Simulation summary

Calculations on TiAt2Br (Amm2) with r2SCAN+rVV10 yield an electron effective mass of 3.50 m_0.
Calculations on Na3Zn2AuO6 (C2/m) with r²SCAN yield an electron effective mass of 3.20 m_0.
Calculations on Al2TiI4Br4 (C2/m) with r2SCAN+U+rVV10 yield an electron effective mass of 31.00 m_0.
With r²SCAN, we obtain for CmZnSbO (P4/nmm) an electron effective mass of 0.21 m_0.
Calculations on BaPbCl4 (P4/mmm) with r2SCAN+rVV10 yield an electron effective mass of 0.46 m_0.
With r²SCAN, we obtain for ordered Ba0.8Sr0.2O (I4/m) an electron effective mass of 0.53 m_0.
With r²SCAN, we obtain for K2Ni3S4 (Fddd) an electron effective mass of 1.40 m_0.
Calculations on K2NaCo(NO2)6 (Fm-3) with r2SCAN+U yield an electron effective mass of 3.50 m_0.
Calculations on GaNbO4 (I41md) with r²SCAN yield an electron effective mass of 1.20 m_0.
Calculations on CsKTiSe3 (C2/m) with r2SCAN+rVV10 yield an electron effective mass of 4.00 m_0.
Calculations on KSrMnCl5 (C2/c) with r2SCAN+U+rVV10 yield an electron effective mass of 0.47 m_0.
With r2SCAN+rVV10, we obtain for Cs2Hg3Cl8 (C2/m) an electron effective mass of 0.74 m_0.